Simulation summary

crystal & case & functional & remark & Ga 1s binding energy shift in the initial-state approximation, relative to the Ga mean in the pristine film [eV] & initial-state Ga 1s core-level shift (CLS) from the same atom's binding energy in the pristine structure [eV] \\
\hline
amorphous InGaZnO$_4$ quenched at 270 K/ps & Ga atom (bonded to 5 O; 3.80 Å from the defect) at an O vacancy holding one H (charge +1; as H on metal; the missing O was bonded to 1 In and 2 Zn; nearest metals Zn at 1.8 Å, In at 2.2 Å, Zn at 2.3 Å, In at 2.8 Å and Ga at 3.1 Å) & DFT (r2SCAN) & not checked against measurements; a learned potential made the glass; includes a lasting rearrangement of the glass; without the cell's charged background, about 0.2 eV higher per unit of positive charge; with the core hole its sign may differ & -0.22 & -0.11 \\